At the rev-vdW-DF2//r2SCAN+rVV10 level, the etch step (*O)3Hf(OH) + HF(g) → (*O)3HfF + H2O(g) (HF replacing OH; Hf in place of the reacting Si atom) on α-cristobalite SiO2(101) with 4.9 single silanols per nm² (1.63 nm² cell) (remark: r2SCAN+rVV10 missed its lab check on barriers; a barrierless path may exist; a higher saddle may lie on the way; the saddle covers only a later part of the step; the saddle covers only part of the step) shows an activation energy of the reverse reaction starting from the adsorbed products of 0.07 eV. At the scalar-relativistic LDA level, a two-atom system of uncharged Na and Ar in free space (ΔE = E_pair − ΣE_atom, lowest electronic state identified) (remark: not checked against measurements) shows a potential energy of interaction with the atoms 1.5 Å apart of 9.582 eV, a potential energy of interaction with the atoms 1.6 Å apart of 6.458 eV, a potential energy of interaction with the atoms 1.8 Å apart of 2.887 eV, a potential energy of interaction with the atoms 2 Å apart of 1.280 eV, a potential energy of interaction with the atoms 2.2 Å apart of 0.570 eV and a potential energy of interaction with the atoms 2.4 Å apart of 0.257 eV. At the PBEsol ΔSCF on r2SCAN+rVV10 geometries level, a Cl atom (bonded to Al, and to Al of the surface) of intact adsorbed AlMe2Cl on bare Al(111) (coverage 0.91 per nm²) (remark: not checked against measurements) shows a core-level Cl 2p3/2 binding-energy shift (relative to Cl bonded to Al in gaseous AlMe2Cl, after adding the adsorbate-free surface's work function) of -2.00 eV. According to LAK ΔSCF on r2SCAN geometries, a metal with a share of the trapped electrons at an O vacancy (charge 0) in amorphous In-Ga-Zn-O (In:Ga:Zn = 2:1:1) (remark: not checked against measurements; a learned potential made the glass; some sites may ionize in a larger cell) has an average Ga 2p binding energy shift for 16 sites occupied by Ga, with respect to the Ga average in the defect-free film of -0.29 eV, a Ga 2p CLS (min. of 16 Ga sites, site BE minus average Ga BE in the defect-free film) of -0.65 eV, a highest gallium 2p binding-energy shift among the 16 sites occupied by gallium, with that element's mean in the defect-free film taken as zero of 0.04 eV, a 1-standard-deviation spread of the Ga 2p XPS chemical shift over the 16 sites at which that atom is gallium of 0.20 eV, an average Zn 2p binding energy shift for 5 sites occupied by Zn, with respect to the Zn average in the defect-free film of 0.19 eV and a Zn 2p CLS (min. of 5 Zn sites, site BE minus average Zn BE in the defect-free film) of -0.23 eV. According to PBE0-D3(BJ), the gas-phase reaction CuMe → Cu + Me has a d(Cu-C) to the leaving ligand in the reactant of 1.876 angstrom, a total Mayer-Wiberg bond order to the leaving ligand of 0.94, a relaxed force constant of the dissociating bond of 216 N/m, a Bader fragment charge of the leaving ligand before dissociation of -0.24 e and a De to unrelaxed fragments of 263 kJ/mol. According to HSE06-D3(BJ)//r2SCAN+rVV10, the reaction Hf(NEtMe)4 → Hf(NEtMe)3* + NEtMe* (dissociative adsorption) on clean Ge(100)-p(2×2) with buckled dimers (periodic surface cell, 1.28 nm²) (remark: not checked against measurements) has an E_ads of the unreacted molecule (negative = bound) of -2.87 eV, a product energy referenced to the separated reactants of -2.39 eV and a best-site reaction energy, separated reactants to product (best of the sites found) of -3.12 eV. According to ωB97X-D3(BJ), gaseous Re(OH)2⁺ (triplet, cation of: dihydroxorhenium) (remark: a ground state's spin is unsure) has a charge on the Re atom from Hirshfeld population analysis (HPA) of 0.81 e, a Hirshfeld (stockholder) charge on each hydroxo group of 0.09 e, a Hirshfeld atomic spin population of rhenium of 1.99 and a net Hirshfeld spin on each coordinated OH group of 0.01. According to r2SCAN-D4/SMD//B3LYP-D4 with no outer waters and a literature proton hydration energy, [Cr(OH)2(H2O)4]⁺(aq) = [Cr(OH)3(H2O)3](aq) + H⁺(aq) (remark: the same calculation in ωB97M-V/SMD missed its lab check; the method's mean absolute error on like measurements is 4.0 log units) has an acidity constant pK_a at 25 °C of 7.0. According to r2SCAN+rVV10, the band of the C-H stretch of CH3 bonded to N (one mode per cell) at the reacting site after the step Hf(NEtMe)4 → Hf(NEtMe)3* + NEtMe* on clean p(2×2)-reconstructed Si(100) surface with asymmetric dimers (supercell cross-section 1.2 nm²) (remark: the product may have lower forms) has a harmonic normal-mode frequency of 2990 cm⁻¹, a ν_anh (Morse estimate) of 2857 cm⁻¹ and a harmonic freq. (deuterated, H → D) of 2211 cm⁻¹. According to r2SCAN ΔSCF, an In atom (neighbours O at 2.06, 2.16, 2.16, 2.18 and 2.28 Å; nearest metal Ga at 3.16 Å; 2.3 Å from the defect) at an O vacancy (charge +2; the missing O was bonded to 2 In, 1 Ga and 1 Zn; nearest metals In at 2.1 Å, In at 2.3 Å, Ga at 2.4 Å, Zn at 2.9 Å and Ga at 3.3 Å) in amorphous In-Ga-Zn-O (In:Ga:Zn = 3:1:2) (remark: not checked against measurements; a learned potential made the glass; includes a lasting rearrangement of the glass; without the cell's charged background, about 0.2 eV higher per unit of positive charge) has an indium 3d core-level binding energy minus its mean value in the film without defects of 0.32 eV. At the DFT (r2SCAN) level, a freestanding (100) thin film (t = 1.1 nm) of cobalt silicide (CoSi) (space group P2_13) (20-atomic-layer slab, both sides Co/Si-terminated and cleaved 0.87 Å above the next Co/Si plane, top side covered by an ordered O overlayer (5.2 atoms nm⁻²), at 300 K, current parallel to the more conductive in-plane <100> axis, atomic-sphere projection) (remark: magnetic here, unlike the bulk, perhaps spuriously) shows a layer-resolved ballistic conductance fraction (layer 6 from the top, Si plane) of 0.4 %, a layer-resolved ballistic conductance fraction (layer 7 from the top, Si plane) of 0.4 %, a layer-resolved ballistic conductance fraction (layer 8 from the top, Co plane) of 8.1 %, a layer-resolved ballistic conductance fraction (layer 9 from the top, Co plane) of 7.8 %, a layer-resolved ballistic conductance fraction (layer 10 from the top, Si plane) of 0.5 % and a layer-resolved ballistic conductance fraction (layer 11 from the top, Si plane) of 0.6 %. At the PBE0-D3(BJ)//ωB97X-D3(BJ) level, the gas-phase reaction Hf(CH3O)3Cp + SiF(OH)(OSiH3)2 → Hf(OSiF(OSiH3)2)(CH3O)2Cp + CH3OH (second reactant: a molecular model of a silanol beside a fluoride; surface modeled: silica) (remark: not checked against measurements; the saddle lies below the separated products) shows an activation enthalpy ΔH‡ at 298 K for the singlet pathway from isolated reactants of -51.3 kJ/mol. According to HSE06 on r2SCAN geometries, a Ga atom (bonded to 4 O; 3.90 Å from the defect) at an O vacancy holding one H (charge -1; as H on metal; the missing O was bonded to 2 In and 1 Zn; nearest metals Zn at 1.7 Å, In at 1.7 Å, In at 2.3 Å, Zn at 3.2 Å and In at 3.3 Å) in low-density amorphous structure of InGaZnO4 at 5.53 grams per cubic centimetre (remark: such values missed their lab check; a learned potential made the glass; metals trap two of the electrons, and in HSE06 such forms are almost never as stable as charge +1) has a C_Q(⁷¹Ga) of -15.0 MHz. At the rev-vdW-DF2 level, Ta(NH3)Br(ads) → TaBr(ads) + NH3(ads) on ε-TaN(10-11) (N termination) (remark: the barrier may be too low, as DFT didn't follow the whole path; the saddle is mainly another motion than the bond's breaking) shows a Ta-N bond length in the transition state (breaking bond) of 2.66 angstrom, a ν_imag of the transition state (magnitude, slab frozen) of 99 cm⁻¹, a Q_ads^TS (Bader, net) of 0.79 e and a ZPE(TS) − ZPE(reactant state) of -0.02 eV. At the DFT (r2SCAN) level, the Ni-Al compound NiAl (space group Pm-3m) (tensile axis [111], superimposed isotropic tension held at 2 GPa, remaining stresses relaxed, with the hydrostatically expanded crystal as the stress and strain reference) (remark: past the first instability in r2SCAN) shows a strain enthalpy at 12.5% tensile strain of 119.2 meV per atom, a strain enthalpy at 15% tensile strain of 158.4 meV per atom, a strain enthalpy at 17.5% tensile strain of 198.9 meV per atom, a strain enthalpy at 20% tensile strain of 240.0 meV per atom, a strain enthalpy at 22.5% tensile strain of 281.2 meV per atom and a strain enthalpy at 25% tensile strain of 322.4 meV per atom. According to PBE0-D3(BJ), the gas-phase reaction Ge(NEt2)4 + NH3 → Ge(NH2)(NEt2)3 + HNEt2 has an absolute wavenumber of the transition state's imaginary normal mode of 1148 cm⁻¹, a breaking N-H bond length in the transition state of 1.349 angstrom, a breaking Ge-N bond length in the transition state of 2.031 angstrom, a TS N-H bond distance (bond being made) of 1.216 angstrom and a TS Ge-N bond distance (bond being made) of 2.209 angstrom.